First-principles data

Q: What does DD-PBE0 on HSE06 geometries give for the Al-F pair (Al$_{\mathrm{Zr}}$–F$_{\mathrm{O}}$) in monoclinic ZrO$_{2}$ (charge +1, spin 1/2, on the O site with 3 Zr at a mean 2.09 Å, about C1 symmetry, nucleus: O with 3 Zr at 2.13 to 2.24 Å and 1 O at 2.38 Å, with the most spin) (remark: a lower, rearranged state exists)?
A: The ¹⁷O A$_{iso}$ is -51.1 MHz, the electron–nuclear dipolar coupling constant T for ¹⁷O (A∥ = A$_{iso}$ + 2T) is -107 MHz, the eQV_zz/h at the ¹⁷O nucleus is -11.3 MHz and the N↑ − N↓ in the atom's Voronoi cell is 0.691 electrons.

Task: estimate the r2SCAN on HSE06 geometries result for the C-In pair (C$_{\mathrm{O}}$–In$_{\mathrm{Hf}}$) in baddeleyite-type HfO$_{2}$ (charge 0, spin 1/2, on the O site with 3 Hf at a mean 2.08 Å, about C1 symmetry, nucleus: O with 4 Hf at 2.12 to 2.26 Å, 2.64 Å from the atom with the most spin) (remark: in a test radical the isotropic part was over 25% off the all-electron value).
Answer: ¹⁷O A$_{iso}$ -13.0 MHz and electron–nuclear dipolar coupling constant T for ¹⁷O (A∥ = A$_{iso}$ + 2T) -3.41 MHz

Q: What does HSE give for the C-Ga pair (C$_{\mathrm{Al}}$–Ga$_{\mathrm{Al}}$) in α-Al$_{2}$O$_{3}$ (charge +3, spin 1, about C1 symmetry, nucleus: O with 4 Al at 1.89 to 2.05 Å, 4.49 Å from the atom with the most spin)?
A: The ¹⁷O A$_{iso}$ is -17.3 MHz, the electron–nuclear dipolar coupling constant T for ¹⁷O (A∥ = A$_{iso}$ + 2T) is -19.3 MHz, the eQV_zz/h at the ¹⁷O nucleus is -2.09 MHz, the EFG asymmetry (V$_{xx}$ − V$_{yy}$)/V$_{zz}$ is 0.55, the N↑ − N↓ in the atom's Voronoi cell is 0.225 electrons and the s-projected spin magnetization within the atom's PAW sphere is 0.006 electrons.